Computed values

the gas-phase ion-pair formation e⁻ + ZrCl3(OAc) → ZrCl3⁺ + OAc⁻ + e⁻ by r2SCAN-D4//ωB97X-D3(BJ) (remark: not checked against measurements) → Eth (thermochemical, 0 K) 9.92 eV
h-boron nitride, Au interstitial defect by DD-RSH-CAM (remark: a lower state may be missing; this method missed its lab check) → highest stable charge state 1 e, lowest thermodynamically stable charge state -1 e
gaseous ReO2(OMe), name: methoxodioxorhenium by ωB97M-V//ωB97X-D3(BJ) → Re 5d character of the orbital vacated on vertical ionization 62 %, Re 6s character of the orbital vacated on vertical ionization 29 %, O 2p character of the orbital vacated on vertical ionization 8 %, hole-orbital RMS radius (vertical ionisation) 1.4 angstrom
indium gallium zinc oxide (InGaZnO4) (P2/m), complex of a N dopant on an O site and a Zn-on-Ga antisite, Ga and Zn ordered in rows, charge +3, spin 1/2, on the O site with 1 Ga and 3 In at a mean 2.15 Å, about C1 symmetry, nucleus: O with 1 N at 1.34 Å, 1 Zn at 2.10 Å and 1 In at 2.32 Å, 1.34 Å from the atom with the most spin by r2SCAN on HSE06 geometries → electric quadrupole interaction constant eQV_zz/h of O-17 -11.3 MHz, ∫(ρ↑ − ρ↓) dV over the atom's Voronoi cell 0.177 electrons
gaseous RhF(NH2), name: amidofluororhodium by binary-encounter-Bethe (BEB) theory on Hartree-Fock orbitals with an ωB97M-V threshold (remark: not checked against measurements; its ionization threshold is unsure; Hartree-Fock's electronic state may differ from DFT's; a ground state's spin is unsure) → kiz (Maxwellian, Te = 2 eV) 1.5e-16 m³/s, kiz (Maxwellian, Te = 3 eV) 1.3e-15 m³/s, kiz (Maxwellian, Te = 5 eV) 8.7e-15 m³/s, kiz (Maxwellian, Te = 10 eV) 4.8e-14 m³/s
oxygen at the Σ17 (410)[001] symmetric tilt boundary in face-centered cubic copper, one segregated atom for every 0.79 nm² of boundary by DFT-PBEsol (remark: the same calculation in r2SCAN missed its lab check) → solute trapping energy at the most stable trap site relative to an interstitial site in bulk Cu, negative if trapped -1.28 eV
WSi2 (I4/mmm), As on Si's site at the stacking fault on (110), with a shift of 1/4[1-11] by DFT-r2SCAN → Bader charge on As at the site closest to the fault plane -0.56 e, distance between arsenic and its closest atom, for As on the site nearest the fault plane 2.594 angstrom, Q_Bader(As), far from the fault -0.55 e, dNN(As) far from the fault 2.612 angstrom, relaxation volume far from the fault 2.9 Å^3
W(110) (clean surface), ordered monolayer of the thiol C12H10S (R-SH → RS* + ½ H2, R = biphenyl-4-yl), 4.72 molecules/nm², 2 per cell by rev-vdW-DF2 (remark: this kind of calculation missed its lab check; such changes were mostly too negative) → work function shift ΔΦ on coating -1.94 eV